First-principles data

NiPdPt in Cmcm by DFT (r2SCAN) → field gradient's asymmetry (Ni) 0.16
YHfPt in #62 by DFT (r2SCAN) → field gradient's asymmetry (Hf) 0.02
CoNi4Ir2 in C2/m by DFT (r2SCAN) → field gradient's asymmetry (Co) 0.06, field gradient Vzz (Ir) 2.33 ×10²¹ V/m², field gradient's asymmetry (Ir) 0.69
ScIrCuSi₂ in #119 by DFT (r2SCAN) → field gradient's asymmetry (Si) 0.75
HfAgAu6 in C2/m by DFT (r2SCAN) → field gradient's asymmetry (Hf) 0.68
LiNi2TeO6 in R3 by r²SCAN+U → field gradient's asymmetry (Li) 0.34, field gradient's asymmetry (Te) 0.20
VNiPt₄ in #65 by DFT (r2SCAN) → field gradient's asymmetry (Ni) 0.29
SrPt₅Ge₂ in #71 by DFT (r2SCAN) → field gradient's asymmetry (Ge) 0.18
Na₃Ni₂OsO₆ in #12 by r²SCAN+U → field gradient's asymmetry (Ni) 0.08, field gradient Vzz (Os) 7.28 ×10²¹ V/m², field gradient's asymmetry (Os) 0.21
V₂MoPt in #123 by DFT (r2SCAN) → field gradient's asymmetry (V) 0.12
LaMnIrSi₂ in #119 by DFT (r2SCAN) → field gradient's asymmetry (Mn) 0.80
Hf₂ZrIrAg₂Al₃ in #38 by DFT (r2SCAN) → field gradient's asymmetry (Hf) 0.42
Y₂CoIrGa in #44 by DFT (r2SCAN) → field gradient's asymmetry (Co) 0.60
PdAu₂ in #12 by DFT (r2SCAN) → field gradient's asymmetry (Pd) 0.26
La₉YIn₂ in #123 by DFT (r2SCAN) → field gradient's asymmetry (Y) 0.00, field gradient's asymmetry (In) 0.00
Ca₂Au₆GeSi in #59 by DFT (r2SCAN) → field gradient's asymmetry (Ge) 0.04
MgZrHg₂ in #123 by DFT (r2SCAN) → field gradient's asymmetry (Hg) 0.00, quadrupole coupling size (Hg) 59.6 MHz, highest NQR line (Hg) 29.8 MHz
Fe₂Pd₄Pt₃ in #12 by DFT (r2SCAN) → field gradient's asymmetry (Fe) 0.58
La₂Au₃Ge₅ in #72 by DFT (r2SCAN) → field gradient's asymmetry (La) 0.18
CaIrGeSi₂ in #107 by DFT (r2SCAN) → field gradient's asymmetry (Si) 0.13
HfPtGa in #189 by DFT (r2SCAN) → field gradient's asymmetry (Hf) 0.82
Ba₁₂SrAu₆ in #204 by DFT (r2SCAN) → field gradient's asymmetry (Au) 0.14, quadrupole coupling size (Au) 276 MHz, highest NQR line (Au) 138 MHz
Ni₂Rh₅Pt₂ in #12 by DFT (r2SCAN) → field gradient's asymmetry (Ni) 0.00, field gradient Vzz (Pt) -2.38 ×10²¹ V/m², field gradient's asymmetry (Pt) 0.29
La₂Pt₄AuP₃ in #115 by DFT (r2SCAN) → field gradient's asymmetry (La) 0.11, field gradient Vzz (Au) 7.60 ×10²¹ V/m², field gradient's asymmetry (Au) 0.00